r²SCAN on r²SCAN+rVV10 geometries run on adsorbate-free β-Si3N4(0001), surface N atom (bonded to 2 Si, and to C of the adsorbate; 0.3 Å below the adsorbate-free surface's top heavy atom; one of 2 alike) beside reacted hexafluoroacetylacetone (enol) (split into C5HF6O2 (on N and Si) and H (on N)), θ = 0.67 nm⁻² (remark: the surface is metastable, as it has a lower form; other products may be lower) finished: Q_Bader of N (ground state) = -1.88 e, final-state Bader charge of N, including the core-hole charge = -1.51 e
DFT (r2SCAN) run on h-boron nitride in P63/mmc, substitutional Mg impurity at the B site complexed with a substitutional Mg impurity at the B site, 0 charge state, lattice parameters fixed at experimental values finished: Bader charge of one N atom 2.7 Å from the defect center = -1.51 e, Bader charge of one B atom 3.2 Å from the defect center = 2.21 e, Bader charge of one B atom 3.4 Å from the defect center = 2.22 e, mean QTAIM charge q(N) of 2 atoms 3.5 Å from the centre of the defect = -2.26 e, Bader charge of one B atom 3.5 Å from the defect center = 2.21 e, Bader charge of one B atom 3.6 Å from the defect center = 2.19 e